Calculated properties

compound	symmetry	case	theory	remark	result
AgHg2InS4	Cm	Sr on In's site	r2SCAN+rVV10, against HSE06's band edges	-	defect's donor level, below the conduction-band bottom 0.49 eV; defect's acceptor level, above the valence-band top 0.20 eV; defect's deepest level, from the nearer band edge 0.20 eV
CaMgO$_{6}$Ti$_{2}$	R3, rhombohedral	Cu$_{i}$ center	r2SCAN, against HSE06's band edges	-	defect's donor level, below the conduction-band bottom 0.95 eV; defect's deepest level, from the nearer band edge 2.58 eV
ordered InAs$_{0.75}$P$_{0.25}$	Pmm2, orthorhombic	Li$_{i}$ center	a hydrogen-like model (on r2SCAN+rVV10's band mass)	a hydrogen-like estimate	defect's donor level, below the conduction-band bottom 0.00 eV; defect's deepest level, from the nearer band edge 0.00 eV
Ca5Ga6O14	Cmc21	interstitial P	r2SCAN, against HSE06's band edges	-	defect's donor level, below the conduction-band bottom 1.77 eV; defect's acceptor level, above the valence-band top 3.14 eV; defect's deepest level, from the nearer band edge 2.24 eV
ilmenite-type LN	R-3, rhombohedral	O$_{i}$ center	r2SCAN, against HSE06's band edges	-	defect's donor level, below the conduction-band bottom 3.94 eV; defect's acceptor level, above the valence-band top 3.00 eV; defect's deepest level, from the nearer band edge 2.50 eV
SnNbO4	Cm	Sb on Sn's site	r2SCAN, against HSE06's band edges	-	defect's donor level, below the conduction-band bottom 0.42 eV; defect's acceptor level, above the valence-band top 1.47 eV; defect's deepest level, from the nearer band edge 0.42 eV
O$_{8}$Sr$_{2}$Ti$_{3}$	C2/m, monoclinic	In$_{Ti}$ center	r2SCAN, against HSE06's band edges	-	defect's donor level, below the conduction-band bottom 3.43 eV; defect's acceptor level, above the valence-band top 1.07 eV; defect's deepest level, from the nearer band edge 1.07 eV
Aurivillius-phase SrBi2Ta2O9	Cmc21	Fe on Bi's site	r2SCAN, against HSE06's band edges	-	defect's donor level, below the conduction-band bottom 2.67 eV; defect's acceptor level, above the valence-band top 2.85 eV; defect's deepest level, from the nearer band edge 1.08 eV